First-principles data

At the r2SCAN level, a La atom occupying a Mg lattice site (site 2 of 2) in Mg3Zn4O7 [No. 44] (1 out of 6) shows a substitution energy E_sub of 0.35 eV.
At the PBEsol level, an Ag atom occupying a Ge lattice site in β-MoGe2 (1 out of 18) shows a substitution energy E_sub of 1.93 eV.
According to rev-vdW-DF2, a Hf atom occupying a Ti lattice site in TiRu2NiAl2 [No. 99] (1 out of 4) (remark: doubtful: it includes the strain energy of another functional's geometry) has a substitution energy E_sub of 0.23 eV.
According to HSE06, Cu substituting for Zn (next to 4 Te) in HgZnSeTe [P-4m2] (1 in 8) (remark: doubtful: it includes the strain energy of another functional's geometry) has a substitution energy E_sub of 1.23 eV.
At the PBEsol level, Cd substituting for Al (8-fold site) in NbCo2Al3 [P4/mmm] (1 in 12) shows a substitution energy E_sub of 2.34 eV.
At the r2SCAN+D3(BJ) level, a Se atom occupying a Te lattice site (6-fold site) in Bi2Te3-type In2Te3 (1 out of 21) shows a substitution energy E_sub of -0.28 eV.
At the HSE06 level, a Pb atom occupying a Pt lattice site in Pt2B [No. 194] (1 out of 16) shows a substitution energy E_sub of 0.93 eV.
According to r2SCAN, Br substituting for Ge in half-Heusler TiPtGe [F-43m] (1 in 8) has a substitution energy E_sub of 3.85 eV.
According to HSE06, P substituting for S in a sheet of Ta2S (1 in 8) has a substitution energy E_sub of 0.23 eV.
According to r2SCAN+SOC, a Ga atom occupying a Cd lattice site in Cd2ZnO3 [No. 44] (1 out of 10) has a substitution energy E_sub of -2.09 eV.
At the MACE-MPA-0 (machine-learned potential) level, Ge substituting for Ti in Ti2C [Fd-3m] (1 in 32) shows a substitution energy E_sub of 2.14 eV.
At the PBEsol level, a Ni atom occupying a Li lattice site (site 1 of 2) in Li2PbF6 [No. 146] (1 out of 8) (remark: doubtful) shows a substitution energy E_sub of 3.60 eV.
According to r2SCAN+D3(BJ), a Na atom occupying a Ba lattice site in Ba3GeO5 [No. 215] (1 out of 12) has a substitution energy E_sub of 3.85 eV.
At the r2SCAN+D3(BJ)-ATM level, an O atom occupying a N lattice site in Al2NP [No. 26] (1 out of 16) shows a substitution energy E_sub of -0.92 eV.
According to MS-B86bl, a S atom occupying an O lattice site (6-fold site) in K3NO3 [No. 108] (1 out of 12) has a substitution energy E_sub of 0.10 eV.
According to PBEsol, a Fe atom occupying an Al lattice site (6-fold site) in sillimanite (Al2SiO5) [No. 62] (1 out of 8) has a substitution energy E_sub of 5.23 eV.
At the r2SCAN+SOC level, a Sb atom occupying a Pb lattice site (6-fold site) in shandite-type Pd3Pb2Se2 (1 out of 8) shows a substitution energy E_sub of 0.47 eV.
According to r2SCAN+SOC, Sb substituting for Si in FeSi [Pm-3m] (1 in 16) has a substitution energy E_sub of 4.18 eV.
According to HSE06, a Ga atom occupying a B lattice site in AgBC4N4 [No. 215] (1 out of 4) (remark: doubtful: it includes the strain energy of another functional's geometry) has a substitution energy E_sub of 1.13 eV.
At the r2SCAN level, Br substituting for O (6-fold site) in SrCu2O3 [Cmmm] (1 in 18) shows a substitution energy E_sub of 3.38 eV.
At the r2SCAN+rVV10 level, a Co atom occupying a Si lattice site (site 3 of 5) in ordered Si0.5Ge0.5 [No. 25] (1 out of 16) shows a substitution energy E_sub of 1.79 eV.
At the r2SCAN level, a Hf atom occupying a Sn lattice site (3-fold site) in SnSTe [No. 160] (1 out of 8) shows a substitution energy E_sub of -2.83 eV.
At the PBEsol+D3 level, a Sn atom occupying a Ga lattice site (site 5 of 7) in ordered Ga0.875Al0.125Sb [No. 8] (1 out of 21) (remark: doubtful: it includes the strain energy of another functional's geometry) shows a substitution energy E_sub of 0.78 eV.
At the PBEsol level, an In atom occupying a Mg lattice site in beta-Mg2Si (1 out of 16) (remark: doubtful) shows a substitution energy E_sub of 0.65 eV.